First-principles data

According to r²SCAN on HSE06 geometries, Mg on In's site next to Zr on In's site in bixbyite In2O3 (Ia-3) (charge +1, spin 1/2, on the In site with 6 O at a mean 2.18 Å and the In site with 6 O at a mean 2.19 Å, about C1 symmetry, nucleus: In with 6 O at 2.12 to 2.29 Å, 2.29 Å from the atom with the most spin) has a CQ(¹¹⁵In) of 165 MHz and a Voronoi atomic spin population ρ of -0.005 electrons.